We ran r²SCAN on FeIr4 [I4/m] and found that its elongation of the equilibrium shape is 1, its flatness of the equilibrium shape is 1.01, its mean surface energy of the equilibrium shape is 2.532 J/m², its formation energy of a 5 nm particle is 0.211 eV per atom and its sphericity of the equilibrium shape is 0.91.

We ran r²SCAN on Sc5Rh2 [C2/c] and found that its elongation of the equilibrium shape is 1.04, its flatness of the equilibrium shape is 1.01, its share of the equilibrium shape on its main form of face is 20 %, its mean surface energy of the equilibrium shape is 1.336 J/m², its formation energy of a 5 nm particle is -0.399 eV per atom and its sphericity of the equilibrium shape is 0.95.

When Hf2Al3 [Fdd2] is calculated with r2SCAN+rVV10, the elongation of the equilibrium shape is 1.05, the flatness of the equilibrium shape is 1.022, the share of the equilibrium shape on its main form of face is 22 %, the mean surface energy of the equilibrium shape is 2.14 J/m², the formation energy of a 5 nm particle is -0.181 eV per atom and the sphericity of the equilibrium shape is 0.96.

We ran r2SCAN+rVV10 on K2Zn5As4 [Cmcm] and found that its elongation of the equilibrium shape is 1.034, its flatness of the equilibrium shape is 1.1, its mean surface energy of the equilibrium shape is 0.61 J/m², its formation energy of a 5 nm particle is -0.340 eV per atom and its sphericity of the equilibrium shape is 0.95.

We ran r²SCAN on half-Heusler LaPtBi and found that its elongation of the equilibrium shape is 1, its flatness of the equilibrium shape is 1, its share of the equilibrium shape on its main form of face is 56 %, its mean surface energy of the equilibrium shape is 0.883 J/m², its formation energy of a 5 nm particle is -0.973 eV per atom and its sphericity of the equilibrium shape is 0.94.

We ran r²SCAN on MgCo4P12O36 [P1] and found that its elongation of the equilibrium shape is 1.13, its flatness of the equilibrium shape is 1.67, its share of the equilibrium shape on its main form of face is 34 %, its mean surface energy of the equilibrium shape is 0.727 J/m², its formation energy of a 5 nm particle is -2.080 eV per atom and its sphericity of the equilibrium shape is 0.84.

We ran r2SCAN+rVV10 on Cd4TeSe3 [P-43m] and found that its elongation of the equilibrium shape is 1, its flatness of the equilibrium shape is 1, its mean surface energy of the equilibrium shape is 0.439 J/m², its formation energy of a 5 nm particle is -0.556 eV per atom and its sphericity of the equilibrium shape is 0.92.

We ran r2SCAN+rVV10 on In2GeTe [I-42d] and found that its elongation of the equilibrium shape is 1.07, its flatness of the equilibrium shape is 1, its share of the equilibrium shape on its main form of face is 37 %, its mean surface energy of the equilibrium shape is 0.601 J/m², its formation energy of a 5 nm particle is -0.062 eV per atom and its sphericity of the equilibrium shape is 0.95.

When CoPd8 [I4/mmm] is calculated with r²SCAN, the elongation of the equilibrium shape is 1.03, the flatness of the equilibrium shape is 1, the share of the equilibrium shape on its main form of face is 56 %, the mean surface energy of the equilibrium shape is 1.634 J/m², the formation energy of a 5 nm particle is 0.169 eV per atom and the sphericity of the equilibrium shape is 0.94.

We ran r2SCAN+rVV10 on MgTeO4 [P2/c] and found that its elongation of the equilibrium shape is 1.37, its flatness of the equilibrium shape is 1.08, its share of the equilibrium shape on its main form of face is 35 %, its mean surface energy of the equilibrium shape is 1.32 J/m², its formation energy of a 5 nm particle is -1.728 eV per atom and its sphericity of the equilibrium shape is 0.92.

When AgCd2AlTe4 [I-42m] is calculated with r2SCAN+rVV10, the elongation of the equilibrium shape is 1, the flatness of the equilibrium shape is 1, the share of the equilibrium shape on its main form of face is 44 %, the mean surface energy of the equilibrium shape is 0.42 J/m², the formation energy of a 5 nm particle is -0.347 eV per atom and the sphericity of the equilibrium shape is 0.94.

We ran r2SCAN+rVV10 on CsNa6Au2 [P4/mmm] and found that its elongation of the equilibrium shape is 1, its flatness of the equilibrium shape is 1.109, its share of the equilibrium shape on its main form of face is 35 %, its mean surface energy of the equilibrium shape is 0.32 J/m², its formation energy of a 5 nm particle is -0.039 eV per atom and its sphericity of the equilibrium shape is 0.96.